Calculated properties

At the HSE06 level, ordered Sn0.75Ge0.25Se in Cm (remark: doubtful: it includes the strain energy of another functional's geometry) shows an energy of mixing from GeSe and SnSe in the I4/m structure of 5.840 meV/atom.